When hexagonal Ca$_{2}$Ag$_{6}$Ga$_{3}$ (P$\bar{6}$2m) is calculated with DFT-r2SCAN, the bare Drude plasma energy is 4.59 eV, the smallest eigenvalue of the unscreened plasma frequency tensor is 4.36 eV, the energy of the lowest-lying plasmon is 8.30 eV, the negative of the ratio of the real to the imaginary part of the permittivity at 633 nm is 1.1, the solar absorptance α$_{s}$ (opaque) is 28 % and the daylight transmittance of a 10 nm film is 29 %.

We ran DFT-r2SCAN on orthorhombic ScMg$_{2}$Ni (Cmcm) and found that its bare Drude plasma energy is 4.31 eV, its smallest eigenvalue of the unscreened plasma frequency tensor is 4.01 eV, its energy of the lowest-lying plasmon is 12.15 eV, its negative of the ratio of the real to the imaginary part of the permittivity at 633 nm is 0.28, its solar absorptance α$_{s}$ (opaque) is 35 % and its daylight transmittance of a 10 nm film is 24 %.

We ran DFT-r2SCAN on orthorhombic Cu$_{4}$Au$_{3}$Zn$_{4}$ (Immm) and found that its bare Drude plasma energy is 8.19 eV, its smallest eigenvalue of the unscreened plasma frequency tensor is 7.36 eV, its negative of the ratio of the real to the imaginary part of the permittivity at 633 nm is 3.1, its solar absorptance α$_{s}$ (opaque) is 19 %, its daylight transmittance of a 10 nm film is 47 % and its width of the hyperbolic region is 0.00 eV.

When tetragonal Ta4ZnB (P4/mcc, tetragonal) is calculated with DFT-r2SCAN, the bare Drude plasma energy is 3.48 eV, the smallest eigenvalue of the unscreened plasma frequency tensor is 2.75 eV, the energy of the lowest-lying plasmon is 21.23 eV, the solar absorptance α$_{s}$ (opaque) is 43 %, the daylight transmittance of a 10 nm film is 20 % and the width of the hyperbolic region is 0.00 eV.

We ran DFT-r2SCAN on orthorhombic PtCu$_{3}$Zn$_{4}$ (Pmma) and found that its bare Drude plasma energy is 7.06 eV, its smallest eigenvalue of the unscreened plasma frequency tensor is 6.60 eV, its energy of the lowest-lying plasmon is 13.26 eV, its negative of the ratio of the real to the imaginary part of the permittivity at 633 nm is 1.9, its solar absorptance α$_{s}$ (opaque) is 21 % and its daylight transmittance of a 10 nm film is 40 %.

We ran DFT-r2SCAN on tetragonal La$_{3}$NiIn$_{11}$ (P4/mmm) and found that its bare Drude plasma energy is 4.48 eV, its smallest eigenvalue of the unscreened plasma frequency tensor is 3.15 eV, its energy of the lowest-lying plasmon is 11.98 eV, its negative of the ratio of the real to the imaginary part of the permittivity at 633 nm is 0.59, its solar absorptance α$_{s}$ (opaque) is 30 % and its daylight transmittance of a 10 nm film is 20 %.

We ran DFT-r2SCAN on Sc4Pt5In (P4/mmm) and found that its bare Drude plasma energy is 5.98 eV, its smallest eigenvalue of the unscreened plasma frequency tensor is 4.82 eV, its energy of the lowest-lying plasmon is 12.06 eV, its negative of the ratio of the real to the imaginary part of the permittivity at 633 nm is 0.64, its solar absorptance α$_{s}$ (opaque) is 36 % and its daylight transmittance of a 10 nm film is 47 %.

We ran DFT-r2SCAN on BaRh2P2 (I4/mmm) and found that its bare Drude plasma energy is 4.21 eV, its smallest eigenvalue of the unscreened plasma frequency tensor is 3.66 eV, its energy of the lowest-lying plasmon is 11.36 eV, its solar absorptance α$_{s}$ (opaque) is 53 %, its daylight transmittance of a 10 nm film is 42 % and its width of the hyperbolic region is 0.00 eV.

We ran DFT-r2SCAN on trigonal Sr$_{3}$Au$_{6}$Sn$_{2}$Si (P$\bar{3}$m1) and found that its bare Drude plasma energy is 3.83 eV, its smallest eigenvalue of the unscreened plasma frequency tensor is 3.62 eV, its energy of the lowest-lying plasmon is 11.20 eV, its negative of the ratio of the real to the imaginary part of the permittivity at 633 nm is 0.14, its solar absorptance α$_{s}$ (opaque) is 44 % and its daylight transmittance of a 10 nm film is 30 %.

When orthorhombic ErPtZn (Pnma) is calculated with DFT-r2SCAN, the bare Drude plasma energy is 4.22 eV, the smallest eigenvalue of the unscreened plasma frequency tensor is 3.03 eV, the energy of the lowest-lying plasmon is 14.09 eV, the negative of the ratio of the real to the imaginary part of the permittivity at 633 nm is 0.41, the solar absorptance α$_{s}$ (opaque) is 39 % and the daylight transmittance of a 10 nm film is 32 %.

We ran DFT-r2SCAN on orthorhombic BaPt$_{2}$Ge$_{2}$ (Cmcm) and found that its bare Drude plasma energy is 2.77 eV, its smallest eigenvalue of the unscreened plasma frequency tensor is 2.49 eV, its energy of the lowest-lying plasmon is 12.57 eV, its solar absorptance α$_{s}$ (opaque) is 54 %, its daylight transmittance of a 10 nm film is 29 % and its width of the hyperbolic region is 0.00 eV.

When orthorhombic HfTiTa$_{2}$B$_{4}$ (Pmm2) is calculated with DFT-r2SCAN, the bare Drude plasma energy is 4.13 eV, the smallest eigenvalue of the unscreened plasma frequency tensor is 2.85 eV, the energy of the lowest-lying plasmon is 21.99 eV, the solar absorptance α$_{s}$ (opaque) is 47 %, the daylight transmittance of a 10 nm film is 27 % and the width of the hyperbolic region is 0.00 eV.

When monoclinic ErNi2B2 (C2/c, monoclinic) is calculated with DFT-r2SCAN, the bare Drude plasma energy is 3.52 eV, the smallest eigenvalue of the unscreened plasma frequency tensor is 2.68 eV, the energy of the lowest-lying plasmon is 17.12 eV, the negative of the ratio of the real to the imaginary part of the permittivity at 633 nm is 0.08, the solar absorptance α$_{s}$ (opaque) is 44 % and the daylight transmittance of a 10 nm film is 29 %.

When CaMgPd2 (P4/mmm) is calculated with DFT-r2SCAN, the bare Drude plasma energy is 5.43 eV, the smallest eigenvalue of the unscreened plasma frequency tensor is 4.00 eV, the energy of the lowest-lying plasmon is 10.31 eV, the negative of the ratio of the real to the imaginary part of the permittivity at 633 nm is 1.1, the solar absorptance α$_{s}$ (opaque) is 28 % and the daylight transmittance of a 10 nm film is 43 %.

We ran DFT-r2SCAN on monoclinic ordered Ta$_{0.5}$Nb$_{2.5}$C$_{2}$ (C2/m) and found that its bare Drude plasma energy is 3.25 eV, its smallest eigenvalue of the unscreened plasma frequency tensor is 2.42 eV, its energy of the lowest-lying plasmon is 22.76 eV, its solar absorptance α$_{s}$ (opaque) is 45 %, its daylight transmittance of a 10 nm film is 22 % and its width of the hyperbolic region is 0.00 eV.

When rhombohedral LaPdGa$_{2}$ (R$\bar{3}$m) is calculated with DFT-r2SCAN, the bare Drude plasma energy is 4.37 eV, the smallest eigenvalue of the unscreened plasma frequency tensor is 2.57 eV, the energy of the lowest-lying plasmon is 12.97 eV, the negative of the ratio of the real to the imaginary part of the permittivity at 633 nm is 0.46, the solar absorptance α$_{s}$ (opaque) is 40 % and the daylight transmittance of a 10 nm film is 40 %.

We ran DFT-r2SCAN on tetragonal TiCu$_{4}$Zn$_{3}$ (P4/mmm) and found that its bare Drude plasma energy is 4.42 eV, its smallest eigenvalue of the unscreened plasma frequency tensor is 4.00 eV, its energy of the lowest-lying plasmon is 13.88 eV, its solar absorptance α$_{s}$ (opaque) is 41 %, its daylight transmittance of a 10 nm film is 23 % and its width of the hyperbolic region is 0.00 eV.

We ran DFT-r2SCAN on orthorhombic NbCu$_{3}$ (Pmmn) and found that its bare Drude plasma energy is 3.30 eV, its smallest eigenvalue of the unscreened plasma frequency tensor is 2.55 eV, its energy of the lowest-lying plasmon is 14.72 eV, its solar absorptance α$_{s}$ (opaque) is 44 %, its daylight transmittance of a 10 nm film is 21 % and its width of the hyperbolic region is 0.00 eV.

When orthorhombic Y$_{2}$PtSi (Amm2) is calculated with DFT-r2SCAN, the bare Drude plasma energy is 2.85 eV, the smallest eigenvalue of the unscreened plasma frequency tensor is 1.56 eV, the energy of the lowest-lying plasmon is 14.54 eV, the negative of the ratio of the real to the imaginary part of the permittivity at 633 nm is 0.00, the solar absorptance α$_{s}$ (opaque) is 47 % and the daylight transmittance of a 10 nm film is 27 %.

When orthorhombic W$_{5}$RhIr$_{6}$ (Immm) is calculated with DFT-r2SCAN, the bare Drude plasma energy is 4.27 eV, the smallest eigenvalue of the unscreened plasma frequency tensor is 3.69 eV, the solar absorptance α$_{s}$ (opaque) is 34 %, the daylight transmittance of a 10 nm film is 12 %, the width of the hyperbolic region is 0.00 eV and the average interband ε₂ between 800 and 2500 nm is 69.

When cubic Co$_{2}$ZnSi (Fm$\bar{3}$m) is calculated with DFT-r2SCAN, the bare Drude plasma energy is 4.72 eV, the energy of the lowest-lying plasmon is 20.27 eV, the solar absorptance α$_{s}$ (opaque) is 47 %, the daylight transmittance of a 10 nm film is 29 % and the average interband ε₂ between 800 and 2500 nm is 22.

We ran DFT-r2SCAN on tetragonal SrLaZn$_{2}$ (P4/mmm) and found that its bare Drude plasma energy is 3.74 eV, its smallest eigenvalue of the unscreened plasma frequency tensor is 3.57 eV, its energy of the lowest-lying plasmon is 11.15 eV, its negative of the ratio of the real to the imaginary part of the permittivity at 633 nm is 0.44, its solar absorptance α$_{s}$ (opaque) is 36 % and its daylight transmittance of a 10 nm film is 30 %.

We ran DFT-r2SCAN on tetragonal CaMnPdAs$_{2}$ (I$\bar{4}$m2) and found that its bare Drude plasma energy is 3.61 eV, its smallest eigenvalue of the unscreened plasma frequency tensor is 3.45 eV, its energy of the lowest-lying plasmon is 14.94 eV, its solar absorptance α$_{s}$ (opaque) is 53 %, its daylight transmittance of a 10 nm film is 40 % and its width of the hyperbolic region is 0.00 eV.

When tetragonal Fe$_{5}$B$_{2}$P (I4/mcm) is calculated with DFT-r2SCAN, the bare Drude plasma energy is 3.66 eV, the smallest eigenvalue of the unscreened plasma frequency tensor is 3.39 eV, the energy of the lowest-lying plasmon is 23.51 eV, the negative of the ratio of the real to the imaginary part of the permittivity at 633 nm is 0.10, the solar absorptance α$_{s}$ (opaque) is 42 % and the daylight transmittance of a 10 nm film is 28 %.